{"formula": "AgGaMgSe3", "sg": "Cc, No. 9", "case": "(110)-oriented surface", "xc": "r2SCAN+rVV10", "surface formation energy [J m-2]": 0.58}
{"formula": "Zr", "sg": "Fm-3m", "case": "(100) surface", "expt.": "Zr (α (hcp), P63/mmc): mean surface energy 1.9 J/m²", "xc": "r2SCAN", "surface formation energy [J m-2]": 1.51}